Computed values

optB88-vdW run on orthorhombic NiHfAs2(001) in Pnma, no. 62, t_film = 19.4 Å (remark: doubtful: it includes the strain energy of another functional's geometry) finished: surface energy per unit area = 1.5 J m⁻²
AM05 run on rhombohedral Au2GeSb in R-3m, no. 166, Va_Au^{0}, 28 atoms/cell finished: density of states N(E) averaged over approximately EF ± 0.4 eV = 0.448 states/eV per atom
DFT-r2SCAN run on tetragonal ZrPd2 in I4/mmm, no. 139, Zr_Pd^{0}, 27 atoms/cell finished: density of states N(E) averaged over approximately EF ± 0.4 eV = 0.512 states/eV per atom
DFT-HSE06 run on tetragonal Sr3YZn4(110) in P4/mmm, no. 123, t_film = 13.2 Å finished: density of states N(E) averaged over approximately EF ± 0.2 eV = 0.711 states/eV per atom
PBEsol+D3(BJ) run on Ga3Al2As2Sb3 in I-4m2, (100) surface, 8.4 Å film (remark: doubtful: the cells may differ in a second way, such as a distortion that only some of them made, so their differences needn't come from the stated change) finished: IP = 4.6 eV
B3PW91 run on tetragonal Ba3SiO5 in I4/mcm, no. 140, Rh_Si, 1-in-4 replacement finished: calculated energy gap between occupied and unoccupied states = 2.275 eV, total magnetic moment per cell = 1 Bohr magnetons, maximum atom-resolved spin moment = 0.560 Bohr magnetons
DFT-HSE06 run on orthorhombic TaNbMo2Co10Al2 in Imm2, no. 44 finished: mean atomic volume = 12 A^3/atom
r2SCAN+rVV10 run on kesterite Cu2ZnGeS4 in I-4, Co substituting for Ge, 1 in 5 finished: total magnetic moment per cell = 1.013 Bohr magnetons, maximum atom-resolved spin moment = 1.955 Bohr magnetons
DFT-r2SCAN run on cubic NaBaHgSb in F-43m, no. 216 finished: cell length a = 8.051 Å
DFT (LDA) run on O3-CoO2, sheet, 2-layer slab finished: electron work function = 8.0 eV
PET-OMAD-S (machine-learned potential) run on tetragonal MgAg2SiTe4(100) in I-42m, no. 121, t_film = 12.6 Å finished: surface energy per unit area = 0.4 J m⁻²
DFT (LDA) run on monoclinic Hf3Ta4NbC8 in Cm, no. 8, N_C (site 2 of 8), 1-in-24 replacement finished: density of states N(E) averaged over approximately EF ± 0.4 eV = 0.285 states/eV per atom
PET-OMat-S (machine-learned potential) run on tetragonal MgY4Ga3 in P4/mmm, no. 123, Va_Ga^{0} (site 2 of 3), 32-atom host supercell, chemical potentials taken from the elemental phases finished: ΔEf = 2.2 eV
DFT (LDA) run on LaAs2 in P21/c, (001) surface, 20.3 Å film finished: surface energy per unit area = 1.2 J m⁻²
DFT-PBEsol run on tetragonal Mg2Au9Ag in P4/mmm, no. 123, Pb_Mg, 1-in-4 replacement finished: substitutional energy = 2.3 eV
mBEEF run on Mg2Au3Ag4 in C2/m finished: density of states N(E) averaged over approximately EF ± 0.4 eV = 0.263 states/eV per atom
DFT-HSE06 run on tetragonal TiIr2Ga in I4/mmm, no. 139 finished: mean atomic volume = 14 A^3/atom
optB88-vdW run on monoclinic CaFeSbO5 in C2/c, no. 15, Cd_Fe, 1-in-4 replacement (remark: doubtful: it includes the strain energy of another functional's geometry) finished: substitutional energy = 1.9 eV
r2SCAN+SOC run on monoclinic Nb2Ti3C5 in C2/m, no. 12 finished: density of states N(E) averaged over approximately EF ± 0.4 eV = 0.273 states/eV per atom
N12 run on monoclinic Cu2InSi in P21/m, no. 11 (remark: doubtful: it includes the strain energy of another functional's geometry) finished: formation enthalpy = 0.0 eV per atom
DFT-PBEsol run on Ca4SnP in P4/mmm (remark: without LO-TO splitting) finished: highest-frequency Γ mode without LO–TO splitting = 210 cm^-1
DFT-r2SCAN run on monoclinic Sr2Pt2Al3 in C2/m, no. 12 finished: shortest interatomic contact = 2.554 Å
r2SCAN+SOC run on rhombohedral Ta12Cr(10-11) in R-3m, no. 166, t_film = 13.8 Å (remark: doubtful: it includes the strain energy of another functional's geometry) finished: surface energy per unit area = 2.6 J m⁻²
r2SCAN+SOC run on rhombohedral Hg2Zn3S3Se2 in R3m, no. 160, I_Se (site 1 of 2), 1-in-8 replacement (remark: doubtful: it includes the strain energy of another functional's geometry) finished: substitutional energy = 1.2 eV
PET-OMAD-S (machine-learned potential) run on monoclinic In5AlAs3PSb2 in Pm, no. 6 finished: bulk modulus K = 51 GPa
DFT-PBEsol run on Pd8AuSn2 in C2/m, (110) surface, 7.8 Å film finished: electron work function = 4.7 eV
HISS run on tetragonal PdNi4Cu4(100) in I4/mmm, no. 139, t_film = 7.6 Å (remark: doubtful: it includes the strain energy of another functional's geometry) finished: surface energy per unit area = 1.2 J m⁻²
DFT-r2SCAN run on AlGa3S4Se2 in Cm finished: mean atomic volume = 25 A^3/atom
DFT-PBEsol run on trigonal Y2CuAl3(11-20) in P3m1, no. 156, t_film = 6.6 Å finished: surface energy per unit area = 1.4 J m⁻²
DFT-r2SCAN run on tetragonal CaSc4Zn5 in P4/mmm, no. 123 finished: calculated bandgap energy = 0.0 eV
DFT-HSE06 run on Zr5TaGe4 in P4/m, Si substituting for Ge, 1 in 12 (remark: doubtful: it includes the strain energy of another functional's geometry) finished: substitutional energy = -0.2 eV
DFT-r2SCAN run on CaTa2O6 in C2/m finished: electron band mass = 1.22 mₑ